Calculated properties

[r2SCAN+U] MnFe3O5 [Cmcm]: formation energy per atom = -1.7 eV/atom
[r2SCAN+U] NiO4V [C2/c]: formation energy per atom = -1.7 eV/atom